LAK on r2SCAN geometries run on SiGe (space group F-43m) doped with 3.7×10²⁰ cm⁻³ P occupying 1.56% of the Si sublattice, ordered alloy, neutral dopants in a periodic supercell, undoped r2SCAN lattice parameters, without SOC (remark: the same calculation in HSE06 missed its lab check) finished: calculated doping-induced band gap change between the host-like band edges = -0.014 eV
r2SCAN-D4//ωB97X-D3(BJ) run on the gas-phase ion-pair formation e⁻ + ScCl2(OMe) → ScCl(OMe)⁺ + Cl⁻ + e⁻ (remark: not checked against measurements) finished: thermodynamic energy threshold E_thr at 0 K = 7.95 eV
r²SCAN run on interstitial molecular N2 in low-density amorphous InGaZnO4 (ρ = 5.24 g/cm³), total charge 0, nitrogen present as molecular N2, not bound to any metal atom (remark: a learned potential made the glass) finished: distance between the two bonded nitrogen atoms = 1.094 angstrom, highest local vibrational mode frequency of the defect (harmonic, frozen host) = 2401 cm-1, mean atoms-in-molecules (AIM) charge of that nitrogen = -0.03 e
r²SCAN run on W-doped β-Ga2O3 (C2/m, 2.5% of Ga sites substituted, 9.5×10²⁰ cm⁻³), periodic array of neutral dopants, site beside 6 O, at the undoped r2SCAN lattice (remark: not checked against measurements) finished: mean normal strain (ε_xx + ε_yy + ε_zz)/3 on freeing the cell = 0.261 %, lattice strain along a if the cell were freed = 0.263 %, lattice strain along b if the cell were freed = 0.357 %, lattice strain normal to a and b if the cell were freed = 0.162 %, fractional lattice constant change divided by dopant number density = 2.74 Å^3, calculated bandgap shift caused solely by the dopants' lattice strain = -0.060 eV
ωB97X-D3(BJ) run on gaseous GeH2(OMe)2⁻, doublet, anion of: dimethoxygermane (remark: the ion is at best metastable) finished: shortest distance from the central germanium atom to a ligand hydrogen atom = 1.558 angstrom, longest center-to-ligand Ge–H distance = 1.583 angstrom, center-to-ligand Ge-O separation = 1.954 angstrom, H-Ge-H bond angle = 112 deg, narrowest H–Ge–O angle = 91 deg, widest H–Ge–O angle = 94 deg
scalar-relativistic r2SCAN run on isolated He⁰–Ti⁰ atom pair, lowest-energy spin-unrestricted solution found finished: ⟨S²⟩(R = 2 Å) = 6.00, ⟨S²⟩(R = 2.2 Å) = 6.00, ⟨S²⟩(R = 2.4 Å) = 6.00
CCSD(T)//ωB97X-D3(BJ) run on appearance of Cl⁺ from gaseous SiCl2(OH) under electron impact (co-products: SiCl(OH) + 2 e⁻) (remark: not checked against measurements) finished: thermodynamic energy threshold E_thr at 0 K = 15.55 eV
RPBE at r2SCAN's lattice run on anatase (TiO2), H_i-H_i associate, C_2h configuration in charge state +2 finished: 2nd-shortest H-O bond distance at the defect site = 0.981 angstrom, length of the shortest H···O contact to an acceptor faced by the other of the defect's two hydrogen atoms = 2.162 angstrom, defect bond length d_H-O (shortest) = 0.981 angstrom, d(H···O) to the closest acceptor faced by one of the two H atoms in the defect = 2.162 angstrom
PBEsol + defect scattering theory run on tetragonal LaSi2 (space group I41/amd, no. 141), point defect Cl_i (remark: not checked against measurements) finished: average residual resistivity per at.% over crystal directions, dilute limit = 20.6 μΩ cm per at.%
PBEsol run on rutile TiO2 with 2 Y for Ti and 1 O vacancy in 8 formula units, lowest arrangement found, (110) film clamped to the lattice of RuO2, space group Cm, the ideal rutile cell's axes a ≤ b (remark: not checked against measurements; the rutile cell is partly reconstructed; for one orientation of the dopants; undoped rutile TiO2 comes out much too soft; includes local shifts around the defects) finished: average a-axis polar displacement of titanium atoms = 0.109 angstrom, average polar shift of Ti in the b direction = 0.041 angstrom, average Ti polar off-centering along c = 0.000 angstrom
ωB97M-V//r2SCAN+rVV10 run on amorphous Si3N4 surface with 4.3 NH2 nm⁻² and 4.3 NH nm⁻², reaction CHO2* + H2 → HCOOH + H* at a full inhibitor layer of HCOOH (bound by HCOOH + NH2* → CHO2* + NH3; 4.3 per nm²), simulation cell cross-section 1.16 nm² (remark: r2SCAN+rVV10 missed its lab check on layers' densities and losses; its edge-sharing tetrahedra may be unusually reactive; one patch of a glass that a learned potential made; the slab has a lower form) finished: activation barrier relative to the adsorbed state = 2.22 eV, ΔE_TS (vs. separated reactants) = 2.09 eV, reaction energy with the products still adsorbed, referenced to the separated reactants = 0.82 eV, ΔE_r for non-interacting reactants going to non-interacting products = 1.03 eV, product desorption energy = 0.22 eV
PBEsol + defect scattering theory run on cubic NiAl (space group Pm-3m, no. 221), point defect Ir_Al (remark: not checked against measurements) finished: dρ_0/dc (c → 0) = 10.0 μΩ cm per at.%
LDA on r2SCAN+rVV10 geometries run on unsupported (101) nanosheet comprising 8 cationic layers of orthorhombic Pca21-Hf0.5Zr0.5O2, polar axis c, Hf and Zr in alternate planes, in-plane lattice relaxed, with areas as cut, with 1 × (OH⁻ added on the positive face and H⁺ added on the negative face) per 37 Å² cell (remark: not checked against measurements) finished: E_surf (mean of both faces, relative to the crystal and free H2O at 0 K) = 1.2 J/m2, relative energy ΔE taking the bulk m-phase (P21/c) and isolated H2O at 0 K as zero = 391.5 meV per cation, bulk energy difference ΔE, parent phase minus monoclinic (P21/c) phase = 43.3 meV per cation
ωB97M-V without VV10//ωB97X-D3(BJ) run on gaseous GeMe3(acac), name: (acetylacetonato)trimethylgermane (remark: not checked against measurements) finished: static electronic polarizability (α_xx + α_yy + α_zz)/3 = 20.6 Å^3
rev-vdW-DF2 run on reaction cyclo[CH2CH2CH2CHCH]* → cyclo[CH2CH2CHCHCH]* + H* on N-terminated ε-TaN(10-11) (remark: not checked against measurements) finished: energy change of the surface reaction, each species adsorbed on its own = -0.55 eV
HSE06 on r2SCAN geometries run on heavily bismuth-doped germanium (Fd-3m, 3.12% of sites substituted, 1.4×10²¹ cm⁻³), periodic dopants in the neutral charge state, undoped r2SCAN lattice vectors, spin-orbit effects omitted, bottom of the conduction band taken at L (remark: not checked against measurements; the band edge that is followed isn't the host's outermost in this method) finished: calculated forbidden energy gap of the dopant-free host = 0.733 eV
PBE0-D3(BJ)//ωB97X-D3(BJ) run on pre-reaction complex in the gas-phase reaction of WCl5 with Si(OCH3)(OSiH3)3 to give W(OSi(OSiH3)3)Cl4 and CH3Cl, doublet; second reactant: a molecular model of a methoxy group; surface modeled: silica (remark: not checked against measurements; strong spin-orbit coupling is left out) finished: H − H(separated reactants) at 298 K = -72.8 kJ mol⁻¹
r2SCAN with half a core hole run on amorphous In-Ga-Zn oxide (In:Ga:Zn = 2:1:1), O atom (neighbours Zn at 1.97 Å (which has 4 O), In at 2.13 Å (5 O), In at 2.19 Å (5 O), In at 2.22 Å (5 O)), defect-free, quenched sample 1, 1 eV broadening, energy scale calibrated to ZnO's measured peak (remark: not checked against measurements; a learned potential made the glass) finished: absolute height of the 1st of 2 peaks in the oxygen K-edge absorption spectrum = 1.20 Mb, O K-edge XAS peak cross-section (peak 2 of 2) = 1.32 Mb
r2SCAN+rVV10 run on hydroxylated wurtzite ZnO(0001) with 5.6 bridging OH per nm², after replacing 5.5 OH per nm² by Cl, reaction OH(surface) + 1/2 Cl2(g) → Cl(surface) + 1/2 O2(g) + 1/2 H2(g), 1.08 nm^2 surface supercell (remark: not checked against measurements; the polar slab has an unscreened field) finished: integral reaction energy at this coverage, averaged from zero coverage = 0.59 eV
r2SCAN + T-matrix and Boltzmann transport run on α-Ga2O3 (space group R-3c, no. 167), point defect Zn_Ga, 1E20 defects/cc, defect charge -1, free-carrier scattering off (remark: this method missed its lab check on dopants that give free carriers; the defect's scattering is probably a little low) finished: mode-averaged phonon-defect scattering rate at ν = 1.5 THz = 0.13 ns⁻¹, mode-averaged phonon-defect scattering rate at ν = 2 THz = 0.44 ns⁻¹, mode-averaged phonon-defect scattering rate at ν = 3 THz = 4.2 ns⁻¹, mode-averaged phonon-defect scattering rate at ν = 4 THz = 26 ns⁻¹, mode-averaged phonon-defect scattering rate at ν = 6 THz = 28 ns⁻¹, mode-averaged phonon-defect scattering rate at ν = 8 THz = 57 ns⁻¹
PBEsol run on wurtzite AlN with Gd on 16.7% of the cation sites, (0001) film at -2% biaxial strain, one quasi-random Al40Gd8N48 cell, single domain (remark: not checked against measurements) finished: piezoelectric constant e33 = 1.27 C/m², piezoelectric constant e31 = -0.77 C/m², piezoelectric constant e15 = -0.58 C/m², thin-film piezoelectric stress constant e31,f (clamped) = -1.25 C/m²
rev-vdW-DF2 run on CH3C adlayer on the Al-terminated RuAl(100) surface, cell cross-section 1.07 nm^2 (remark: not checked against measurements) finished: E_f per adsorbate at 7.4 nm⁻² (average, referenced to CH4(g) and H2(g)) = 2.75 eV, E_f per adsorbate at 8.4 nm⁻² (average, referenced to CH4(g) and H2(g)) = 2.79 eV
r²SCAN run on amorphous InGaZnO_x (In/Ga/Zn molar ratio 5/1/3), O atom (bonded to 3 In and 1 Zn; 3.73 Å from the defect) at interstitial H (charge -1; as H on metal; nearest metals Zn at 1.7 Å, In at 1.7 Å, Zn at 2.5 Å, In at 3.1 Å and In at 3.3 Å) (remark: such values missed their lab check; a learned potential made the glass; usually not the lowest form at this charge) finished: electric quadrupole coupling constant C_Q of the O-17 nucleus = 3.21 MHz, asymmetry parameter of the nuclear quadrupole interaction = 0.51
rev-vdW-DF2 run on Al(C2H5)2Cl* fragmentation step giving Al(C2H5)Cl* + C2H5* on a RhAl(110) slab with an Al/Rh mixed termination finished: breaking Al-C bond distance at the TS = 2.54 angstrom, rigid-slab imaginary frequency at the first-order saddle point, given as a positive number = 101 cm-1, net atomic Bader charges summed over the adsorbate in the transition state = -0.05 e, ZPE correction to the forward barrier = -0.06 eV
scalar-relativistic LDA run on isolated He⁰–Al⁰ atom pair, lowest-energy electronic solution found, vs. two non-interacting atoms (remark: not checked against measurements) finished: two-body interaction energy at 0.05 Å separation = 5441.5 eV, two-body interaction energy at 0.07 Å separation = 3502.3 eV, two-body interaction energy at 0.1 Å separation = 2113.6 eV, two-body interaction energy at 0.125 Å separation = 1496.5 eV, two-body interaction energy at 0.15 Å separation = 1105.1 eV, two-body interaction energy at 0.2 Å separation = 658.3 eV
r²SCAN run on V_O near the a-SiO2/a-InGaZnO4 interface, model 2, distance to interface 1 = 5.7 Å, in a-SiO2, Si coordination number 2 (remark: one site in one model; shallow levels aren't counted) finished: stable charge state at the VBM of amorphous InGaZnO4 = 2 e, q(E_F = E_CBM), a-InGaZnO4 = 0.00 e
r2SCAN+rVV10 run on Yb-doped layered hexagonal GaN (4.17% of cation sites, layers held flat), unstressed, disorder represented by a single Ga46Yb2N48 quasirandom cell finished: CN_eff(Ga) = 3.5, mean bond length around Ga = 1.944 angstrom, CN_eff(Yb) = 4.5, mean bond length around Yb = 2.182 angstrom, CN_eff(N) = 3.5, mean bond length around N = 1.949 angstrom
transition-state theory on optB88-vdW//r2SCAN+rVV10 run on bare W(110), tetrakis(tert-butoxo)hafnium adsorbed on a full inhibitor layer of 3-hexyne (bound by hexyne → C6H9* + ½ H2; 3.4 per nm²), 1.48 nm² cell (remark: not checked against measurements; with estimated vibrations) finished: log10 of the rate constant for non-dissociative desorption in s⁻¹ at 150 °C = 8.7, log10 of the rate constant for non-dissociative desorption in s⁻¹ at 250 °C = 11.0, log10 of the rate constant for non-dissociative desorption in s⁻¹ at 350 °C = 12.6
ωB97M-V//ωB97X-D3(BJ) run on gas-phase dissociative ionization e⁻ + ZnMe(OiPr) → Zn(OiPr)⁺ + CH3 + 2 e⁻ (remark: not checked against measurements) finished: thermodynamic energy threshold E_thr at 0 K = 11.31 eV
ωB97M-V//PBE0-D3(BJ) run on gaseous SMe finished: multiplicity of the most stable spin state = 2
DD-PBE0 on HSE06 geometries run on monoclinic HfO2, point defect C_i, charge +3, spin 1/2, about C1 symmetry, nucleus: C with 3 O at 1.35 to 1.39 Å and 3 Hf at 2.62 to 2.74 Å, part of the defect and with the most spin (remark: this charge is never the stable one) finished: carbon-13 contact hyperfine coupling = 459 MHz, dipolar ¹³C hyperfine coupling constant T (A∥ = a_iso + 2T) = 62.8 MHz, spin density integrated over the atom's Voronoi cell = 0.596 electrons
HSE06 (relaxed in HSE06) run on hydrogen interstitial (H_i) in a-In-Ga-Zn-O with In:Ga:Zn = 2:3:1, realization no. 6 of the 174-atom cell, electron chemical potential at the CBM, atomic reference ½H2 (remark: a learned potential made the glass; not checked against measurements) finished: formation energy at the most stable site in charge state +1 = -0.91 eV, formation energy of the charge -1 defect at its most stable site, with only hydrides counted in the -1 state = 0.30 eV